Simulation summary

ordered In0.25Ga0.75Sb0.25As0.75 (Pm, No. 6) was studied in r2SCAN+SOC (remark: doubtful: it includes the strain energy of another functional's geometry), where its energy of mixing from InGa3As4 and InGa3Sb4 in the Pmm2 structure equals 21.82 meV/atom.